Simulation summary

| Crystal | Symmetry | System | Functional | Result |
|---|---|---|---|---|
| AgAlO₂ | Pna2₁ | - | DFT-r2SCAN | electron Frohlich coupling 1.59; electron polaron binding 82 meV; electron polaron mass 0.52 m_e; hole Frohlich coupling 4.30; hole polaron binding 230 meV; hole polaron mass 8.7 m_e |
| ordered Mg₀.₁₂₅Cd₀.₈₇₅Te | F4̄3m | at T = 300 K | r²SCAN+rVV10 | median free path (heat carriers) 150 nm; median speed (heat carriers) 1.5 km/s; median lifetime (heat carriers) 120 ps |
| rocksalt BaTe | - | - | r²SCAN+rVV10 | isochoric specific heat at 298 K 0.186 J/(g K) |
| Mg3MnN4 | Pmn21 | - | DFT-r2SCAN | volume 12 Å³ per atom |